Within EAM (force field), Ti7Cu3Al4 intermetallic [P4mm] is found to have a volume of 16 Å^3/atom.
Within PBE, Ti4MoAl3 [Cm] (remark: doubtful: it includes the strain energy of another functional's geometry) is found to have a formation energy from the elements of -0.3 eV/atom.